With SCAN, we obtain for ordered Li0.75Na0.25 (Fm-3m) a volume of 25 Å³/atom.
Calculations on Ni2Co4Fe3Ge3 (P-3m1) with PBE yield a volume of 12 Å³/atom.
Calculations on Sn3S2Se4 (C2/m) (C2/m-type order, 44% pairs of dissimilar atoms) with PBE+D3(BJ) yield a volume of 25 Å³/atom.
Calculations on GeSb2S4 (I-4m2) with LDA yield a volume of 22 Å³/atom.